First-principles data

At the RPBE//rev-vdW-DF2 level, BH2Cl(ads) → BH2(ads) + Cl(ads) on the Ir(111) surface (remark: the barrier may be far too high, as the path may not begin at the reactant's lowest pose; further bonds break past the saddle) shows a transition-state energy relative to the adsorbed reactant of 1.24 eV and a TS energy vs. gas-phase reactant of 0.00 eV. According to optB88-vdW//rev-vdW-DF2, the reaction Co(iPr-dad)2* → Co(CH3CH(CH3)NCHCNCH(CH3)CH3)(iPr-dad)* + H* on Si-terminated CoSi2(111) (iPr-dad: 1,4-diisopropyl-1,4-diazabutadiene) (remark: the same calculation in rev-vdW-DF2 missed its lab check) has a transition-state energy relative to the adsorbed reactant of 0.92 eV and a TS energy vs. gas-phase reactant of -0.78 eV. According to r2SCAN+rVV10//rev-vdW-DF2, loss of one H atom from adsorbed CH3CHCH2 to the surface, forming CH3CHCH* and H*, on Si-terminated NiSi2(111) (remark: the same calculation in rev-vdW-DF2 missed its lab check) has a transition-state energy relative to the adsorbed reactant of 1.37 eV and a TS energy vs. gas-phase reactant of 0.14 eV. At the RPBE//rev-vdW-DF2 level, CH3CHCH2(ads) → CH2CHCH2(ads) + H(ads) on the Cu(111) surface (remark: the reactant is unbound in this method, so this means little) shows a transition-state energy relative to the adsorbed reactant of 1.21 eV. According to rev-vdW-DF2, *CH3C(O)CHC(CH2)O → *CH3CCHC(CH2)O + *O on theta-CuAl2(001) (Al-terminated) (remark: this method missed its lab check) has a transition-state energy relative to the adsorbed reactant of 0.25 eV. According to rev-vdW-DF2, the reaction Ru(EtCp)* → Ru* + (EtCp)* on Ru/Si-terminated CsCl-type RuSi(110) (remark: this method missed its lab check) has a transition-state energy relative to the adsorbed reactant of 2.31 eV. At the RPBE//rev-vdW-DF2 level, the surface reaction AlHI2* → AlI2* + H* on the Al-terminated γ-TiAl(110) surface shows a transition-state energy relative to the adsorbed reactant of 0.23 eV and a TS energy vs. gas-phase reactant of -1.31 eV. According to optB88-vdW//rev-vdW-DF2, the reaction Ru(dmbd)(CO)3* → Ru(dmbd)(CO)2* + CO* on Ru(0001) (dmbd: 2,3-dimethylbutadiene) (remark: the same calculation in rev-vdW-DF2 missed its lab check; a ligand is bound by another atom than usual) has a transition-state energy relative to the adsorbed reactant of 0.27 eV.